First-principles data

compound & case & method & remark & maximum Gibbs energy rise from the reactants or any minimum to a later transition state at 25 °C [kJ/mol] \\
\hline
oxidation in aqueous solution of the Si-Si bond in SiH2-Si on an edge of a ten-silicon-atom cage capped with H, mimicking a (100) face, by CH3C(O)OOH together with HF & +3 explicit H2O, [etchant] = 1 mol/L, preassociated, alternative to the lowest path, single-step oxidation & PBE0-D3(BJ)/SMD//B3LYP-D4 & this method missed its lab check & 107.2 \\
rupture of the Si–N bond of Si(NHSiH3)F2-NHSiH3 (a molecular model of silicon nitride) by the HF2⁻ anion together with the NH4⁺ cation in water & 3 additional explicit water molecules, 1 M preassociated etchant, alternative associative pathway, not the lowest path found & LC-ωPBE-D3(BJ)/SMD//B3LYP-D4 & this method missed its lab check; ωB97M-V's Si-N barriers are far below those from measured etch rates & 37.8 \\